PBEsol gives SrAg6F8 (strontium silver fluoride) [R-3] a K_0 of 60 GPa.